First-principles data

1. polar orthorhombic (Pca21) HfO$_2$ with Y on 12.5% of the cation sites and Nb on 12.5% of the cation sites, zero external stress, random alloy modelled by one Hf$_{24}$Y$_4$Nb$_4$O$_{64}$ SQS: r2SCAN+rVV10 (remark: not checked against measurements) cell length a 5.251 Å, unit-cell edge b 5.041 Å, c lattice parameter 5.070 Å
2. HCl on Al/Sc-terminated Al$_3$Sc(111) with 8.6 preadsorbed Cl atoms/nm², in-plane cell area 1.16 nm²: optB88-vdW//rev-vdW-DF2 (remark: the same calculation in rev-vdW-DF2 missed its lab check on clean surfaces; an adsorbed state may be short-lived; it binds differently on the clean surface) adsorption energy penalty vs. the clean surface (positive = weaker binding) 0.16 eV
3. bare (010) surface of NiSi (space group Pnma, b < a and b < c), C atom (bonded to O and Co; one of 2 alike) of intact adsorbed Co(CO)3(NO), surface concentration Γ = 0.89 nm⁻²: RPBE ΔSCF on r2SCAN+rVV10 geometries (remark: not checked against measurements; the thin slab distorts; the surface is metastable, as it has a lower form; partly dissociated, with a bond stretched by over 18%; a bond of the surface opens) C 1s CLS with the bare substrate's work function added, vs. gaseous Co(CO)$_3$(NO) (C site bonded to O and Co) -2.78 eV
4. surface reaction RhCl3(ads) + H(ads) → RhCl2(ads) + HCl(ads) on Al/Rh-terminated RhAl(110): harmonic transition-state theory on rev-vdW-DF2 (remark: this method missed its lab check on barriers; only an estimate, as no saddle converged) log10 of the site-normalized forward rate constant in s⁻¹ at unit coverages, 200 °C 5.7, log10 of the site-normalized forward rate constant in s⁻¹ at unit coverages, 300 °C 7.0, log10 of the site-normalized forward rate constant in s⁻¹ at unit coverages, 400 °C 8.0, log₁₀(k_−1/s⁻¹), reverse step, per site with θ = 1 for each reacting adsorbate, T = 300 °C 11.0
5. first transition state in the aqueous cleavage of the Si-O bond of SiF3-OPO(OH)2 (a cluster model of phosphosilicate glass) by acid hydrolysis with H3O⁺, 3 further explicit waters, etchant at 1 mol/L, associative path; at this point: Si-O forms: B3LYP-D4/C-PCM interatomic distance r(Si-O) for the bond to the departing group 1.628 Å, unsigned wavenumber of the imaginary mode 106 cm^-1, interatomic distance r(Si-O) for the developing bond 2.211 Å, ∠(forming bond, bond to LG) 80 °
6. gaseous BH(OMe), name: hydrido(methoxo)boron: ωB97M-V without VV10//ωB97X-D3(BJ) (remark: not checked against measurements) mean static electronic polarizability volume α′ 5.66 Å³
7. splitting of the silicon–hydrogen bond of Si(GeH$_3$)$_2$(SiH$_3$)–H (a cluster mimicking SiGe) by the OH⁻ anion in water, associative attack at 1 molar etchant, with 3 more water molecules included explicitly: PBE0-D3(BJ)/SMD//B3LYP-D4 (remark: this method missed its lab check) G(reactant complex) − G(separated reactants) at 25 °C 33.4 kJ mol⁻¹, ΔG$_{TS1}$ relative to the sum of the isolated reactants (Si–O bond making, T = 25 °C) 56.9 kJ mol⁻¹, free energy of intermediate 1 (adduct) at 25 °C with respect to the separated reactants 31.8 kJ mol⁻¹, ΔG‡(TS2) with respect to the separated reactants for Si–H bond scission at 25 °C 77.3 kJ mol⁻¹, free energy of intermediate 2, with the bond cleaved and a new group on the centre, relative to the isolated reactants at 25 °C 56.2 kJ mol⁻¹, relative free energy of the product complex (PC) at 25 °C, with the sum of the isolated reactants set to zero -47.8 kJ mol⁻¹
8. non-crystalline Si$_2$N$_2$O, reaction Si-O + H2 → Si-H + H-O of one molecule with one Si-O bond, one bond chosen as representative, 1.65 Å long, coordination 1 O + 3 N at the attacked Si and 2 Si at the leaving O, angle at that O 115°: transition-state theory on r2SCAN+rVV10 (remark: not checked against measurements; a learned potential made the glass; no tunnelling or back reaction) base-10 logarithm of the ZPE-inclusive rate prefactor in s⁻¹ at 900 °C 12.3
9. polar orthorhombic (Pca21) ZrO2 with Sc on 3.12% of the cation sites and F on 1.56% of the anion sites, stress-free, one quasi-random Zr31ScO63F cell, lowest unconstrained path found for polarization reversal in 32 formula units: HSE06 on r2SCAN+rVV10 geometries calculated VBM–CBM gap (at the transition state) 5.8 eV
10. wurtzite AlN with Ca on 4.17% of the cation sites and Ta on 2.08% of the cation sites, stress-free, one quasi-random Al45Ca2TaN48 cell: LDA (remark: the same calculation in r2SCAN+rVV10 missed its lab check) square of the thickness-mode electromechanical coupling factor k$_t$ 9.5 %
11. amorphous oxide of In and Zn in the atomic ratio 1:1, O atom (bonded to 3 In and 1 Zn; 3.76 Å from the defect) at interstitial H (charge -1; as H on metal; nearest metals In at 1.8 Å, Zn at 2.3 Å, Zn at 2.6 Å, Zn at 2.7 Å and In at 3.2 Å): LAK on r2SCAN geometries (remark: such values missed their lab check; a learned potential made the glass; usually not the lowest form at this charge) oxygen-17 quadrupolar coupling C_Q 3.61 MHz
12. neutral Ar atom interacting with a neutral Cr atom in vacuum, CM-frame energies, classical scattering off the repulsive wall of the lowest electronic state found: scalar-relativistic MP2 (remark: not checked against measurements; less sure, as one determinant describes the pair poorly) momentum transfer cross-section σ$_{mt}$ at a collision energy of 100 eV 3.27 Å², momentum transfer cross-section σ$_{mt}$ at a collision energy of 300 eV 1.87 Å², momentum transfer cross-section σ$_{mt}$ at a collision energy of 1000 eV 0.942 Å², momentum transfer cross-section σ$_{mt}$ at a collision energy of 3000 eV 0.435 Å²
13. intermediate formed when SnCl$_2$ undergoes gas-phase ligand exchange with AlH$_3$ to yield SnHCl and AlH$_2$Cl, spin multiplicity 1, containing both the breaking and the forming bonds: ωB97X-D3(BJ) scissile Sn–Cl bond distance 2.60 Å, tin-chlorine bond order from Mayer analysis for the bond that the reaction breaks 0.50, scissile Al–H bond distance 1.74 Å, aluminum-hydrogen bond order from Mayer analysis for the bond that the reaction breaks 0.47, Sn–H separation for the bond created by the reaction 1.97 Å, Mayer bond order of the Sn–H bond formed in the reaction 0.46
14. TaH3Cp adsorbed on N-terminated ε-TaN(10-11): rev-vdW-DF2 (remark: this method missed its lab check) formation energy (reference species: Ta(s), CH$_4$(g), H$_2$(g)) 1.64 eV
15. indium gallium zinc oxide in No. 160, chromium-on-zinc substitution (Cr$_{\mathrm{Zn}}$), ordered structure, charge state +2, 2 unpaired electrons, free-carrier scattering neglected, defect concentration 1 × 10²⁰ cm⁻³: r2SCAN + T-matrix and Boltzmann transport (remark: this method missed its lab check on dopants that give free carriers; leaves out scattering by the defect's spin or reorientation; the real, disordered material conducts heat much less well) average phonon-defect scattering rate at 0.5 THz due to the mass difference only 0.00022 ns⁻¹, average phonon-defect scattering rate at 1 THz due to the mass difference only 0.0036 ns⁻¹, average phonon-defect scattering rate at 1.5 THz due to the mass difference only 0.020 ns⁻¹, average phonon-defect scattering rate at 2 THz due to the mass difference only 0.083 ns⁻¹, average phonon-defect scattering rate at 3 THz due to the mass difference only 1.2 ns⁻¹, average phonon-defect scattering rate at 4 THz due to the mass difference only 3.9 ns⁻¹
16. (101)-oriented α-cristobalite SiO$_2$ with 4.9 single surface silanol groups per square nanometer, etch step (*NH)2(*O)SiF + HCl(g) → (*NH)2SiClF + *OH (HCl breaking the Si-O back bond; NH in place of two of the site's O neighbours), simulation cell of 1.63 nm²: RPBE//r2SCAN+rVV10 (remark: r2SCAN+rVV10 missed its lab check on barriers) activation energy E$_a$ with respect to the adsorbed reactant state 2.19 eV, saddle-point energy relative to the separated-reactant asymptote 2.02 eV, reverse activation energy 1.22 eV
17. crystalline SiGe (F-43m) containing 6.25 In_Si impurities per hundred Si sites (1.5×10²¹ cm⁻³), ordered alloy, periodically repeated neutral dopants, lattice constants fixed at the undoped r2SCAN values, no SOC: LAK on r2SCAN geometries (remark: not checked against measurements) unfolded spectral weight at the Fermi level 64 %, In band character at E$_F$ 11 %, fraction of the band on the replaced host atom prior to doping, at the Fermi surface 2.6 %
18. beta-Si$_3$N$_4$ (0001) surface, 6.0 NH$_2$/nm² + 6.0 NH/nm², reaction N-H* + Zr(NEtMe)4 → N-Zr(NEtMe)3* + HNEtMe (first ligand exchange), A = 1.50 nm² per surface cell: rev-vdW-DF2//r2SCAN+rVV10 (remark: not checked against measurements) adsorption energy prior to reaction, negative for binding -0.67 eV, energy of the separated products relative to the separated reactants -0.44 eV, energy of reaction from isolated reactants to isolated products, at the best site identified -0.49 eV, reaction energy to the adsorbed product state, referenced to the separated reactants, before desorption -0.24 eV
19. a-Al$_2$O$_3$ slab with 7.2 surface OH per nm², reaction O-H* + MoO2Cl2 → O-MoO2Cl* + HCl at a full inhibitor layer of hexamethyldisilazane (bound by SiMe3(NHSiMe3) + H* → SiC3H9* + SiC3H11N; 2.7 per nm²), cell footprint 1.11 nm², gas pressure set to 10 Pa: transition-state theory on ωB97M-V//r2SCAN+rVV10 (remark: not checked against measurements; from a constrained structure, not a true saddle; one patch of a glass that a learned potential made; the products lie above the transition state; the slab has a lower form; with estimated vibrations) log10(net TOF / s⁻¹) at 250 °C, without competing reactions -1.4, log10(net TOF / s⁻¹) at 400 °C, without competing reactions -1.2, log10(net TOF / s⁻¹) at 550 °C, without competing reactions -1.0
20. EtSH adsorbed on bare Si(100), with buckled dimers (p(2×2)), molecular adsorption, coverage 0.85 nm⁻²: RPA@PBEsol//r2SCAN+rVV10 (remark: the same calculation in CCSD(T)-corrected RPA+rSE missed its lab check; at best metastable, as a reacted form is lower in r2SCAN+rVV10) adsorption energy, negative when adsorption is favourable -1.14 eV
21. amorphous Ga2O3, 13 O atoms (those within 4 Å of the defect) at an O vacancy (charge +2; the missing O was bonded to 3 Ga; nearest metals Ga at 2.2 Å, Ga at 2.4 Å, Ga at 2.7 Å, Ga at 3.4 Å and Ga at 3.5 Å): r²SCAN (remark: not checked against measurements; a learned potential made the glass; without the cell's charged background, about 0.2 eV higher per unit of positive charge) mean initial-state O 1s core-level shift (CLS) in binding energy vs. the same atoms without the defect 0.14 eV
22. monoclinic ZrO2 in P21/c, As on O's site, charge 0, spin 1/2, on the O site with 3 Zr at a mean 2.09 Å, about C1 symmetry, nucleus: O with 4 Zr at 2.14 to 2.36 Å, 3.02 Å from the atom with the most spin: r2SCAN on HSE06 geometries (remark: this charge is never the stable one; in a test radical the isotropic part was over 25% off the all-electron value) ¹⁷O Fermi contact term -16.0 MHz, ¹⁷O anisotropic hfi parameter (A∥ − a)/2 -3.40 MHz
23. AlAs$_4$In$_3$ in No. 215, chlorine interstitial (Cl$_{\mathrm{i}}$), alloy with an ordered atomic arrangement: HSE06 (remark: a lower state may be missing; spin-orbit coupling matters here, and is left out; this method missed its lab check) (-1/+1) CTL above the VBM 0.91 eV, (-1/+1) CTL below the CBM 0.13 eV
24. amorphous oxide of In and Zn in the atomic ratio 1:3, Zn atom (bonded to 4 O; 3.60 Å from the defect) at an O vacancy holding one H (charge +1; as H on metal; the missing O was bonded to 1 In and 3 Zn; nearest metals Zn at 2.0 Å, Zn at 2.0 Å, In at 2.4 Å, Zn at 2.4 Å and Zn at 3.2 Å): r²SCAN (remark: such values missed their lab check; a learned potential made the glass; the sign means little, as η is near 1) electric quadrupole interaction constant C_Q(⁶⁷Zn) -15.8 MHz, quadrupolar asymmetry parameter η$_Q$ 1
25. one Mg atom on a free-standing pristine HfSe$_2$ monolayer with the octahedral 1T structure, relaxed adsorption geometry: r2SCAN+rVV10 (remark: the spin state depends on the k-mesh) Hirshfeld magnetic moment of Mg 0.02 μ_B, spin moment of the whole cell (N↑ − N↓) 2 μ_B
26. the aqueous conversion of [Hf(C2H5NO2)(OH)2(H2O)3]²⁺ (distorted pentagonal bipyramidal, singlet, ligand bound by 2 carboxyl O, protonated at amine N) to [Hf(C2H5NO2)(OH)2(H2O)3]²⁺ (octahedral, singlet, ligand bound by 1 carboxyl O, protonated at amine N), ligand, in any protonation state: glycinate: PBE0-D3(BJ)/SMD//B3LYP-D4 with no outer waters (remark: not checked against measurements) standard-state Gibbs free energy change (25 °C) -11.7 kJ mol⁻¹
27. amorphous WO$_3$ with an OH density of 4.1 nm⁻², as a model of native W oxide, reaction O-H* + Mo(C6H6)2 → O-Mo(C6H6)(C6H6·H)*, cell footprint 1.46 nm², gas pressure set to 10 Pa: transition-state theory on HSE06-D3(BJ)//r2SCAN+rVV10 (remark: r2SCAN+rVV10 missed its lab check on sticking probabilities; a lower path may exist; a spin crossing wasn't calculated; an electron probably moves on adsorption; its electronic state is in doubt; may be too low, as electrons probably enter the slab's coarsely sampled conduction band; one patch of a glass that a learned potential made; the adsorbed molecule is an ion; the path was followed in a higher electronic state; with estimated vibrations) log10 of the rate constant from the adsorbed state in s⁻¹ at 250 °C 1.9
28. bare W(110), reaction C5H14NSi* + NH3 → SiMe3(NMe2) + NH2* at a full inhibitor layer of (dimethylamino)trimethylsilane (bound by SiMe3(NMe2) → SiC5H14N* + ½ H2; 2.0 per nm²), 1.48 nm² cell: rev-vdW-DF2//r2SCAN+rVV10 (remark: r2SCAN+rVV10 missed its lab check on layers' densities and losses; includes a rearrangement of the surface) reaction barrier from the adsorbed state 1.10 eV
29. a shorted capacitor of polar (Pca21) Hf0.5Zr0.5O2 (001) between Ti-ended TiN(111) electrodes, 8 cation planes thick, ordered alloy, rock-salt TiN strained to fit the film, abrupt single-domain model, polarization counted from cubic fluorite, with 1/2 F added for each outermost cation at its top interface, polarized toward the top interface, at the interface that the polarization points toward: r2SCAN+rVV10 (remark: not checked against measurements; the film reconstructed here) number of contacts from film Hf to electrode Ti, normalized by interface area 12.6 per nm², shortest contact distance between film Hf and electrode Ti atoms 2.82 Å, average Hf(film)–Ti(electrode) contact distance 3.27 Å, number of contacts from film Zr to electrode Ti, normalized by interface area 13.9 per nm², shortest contact distance between film Zr and electrode Ti atoms 2.92 Å, average Zr(film)–Ti(electrode) contact distance 3.37 Å
30. neutral C atom interacting with a neutral I atom in vacuum, lowest state found, impact parameter b = 0, vs. E$_{cm}$: scalar-relativistic ωB97M-V (remark: not checked against measurements) distance of closest approach r$_0$ at E = 1000 eV 0.4372 Å, distance of closest approach r$_0$ at E = 3000 eV 0.2761 Å
31. solid Al(C11H24N3)3 (C11H24N3 has SMILES CCN(CC)C(=NC(C)C)[N-]C(C)C), C2/c molecular solid, 2 f.u. in each primitive cell, hypothetical packing borrowed from the analogous indium compound: r2SCAN+rVV10//rev-vdW-DF2 (remark: the same calculation in rev-vdW-DF2 missed its lab check on differences between like compounds) electronic sublimation energy (no vibrational corrections) 169.1 kJ mol⁻¹, ΔH$_{subl}$ at 298 K (est., static energy less 2RT) 164.1 kJ mol⁻¹
32. 3R-molybdenum(IV) sulfide in No. 160, chromium-on-molybdenum substitution (Cr$_{\mathrm{Mo}}$): HSE06 (remark: this method missed its lab check) q$_{max}$ (stable charge states) 0.00 e